Q: What does ωB97X-D3(BJ) give for gaseous Si(SH)3 (name: tris(sulfanyl)silicon)?
A: The zero-point energy is 0.822 eV, the lowest harmonic wavenumber is 126 cm-1 and the highest harmonic wavenumber is 2743 cm-1.

Task: estimate the ωB97X-D3(BJ) result for gaseous Rh(OAc)3⁻ (doublet, anion of: tris(acetato)rhodium).
Answer: zero-point energy 4.198 eV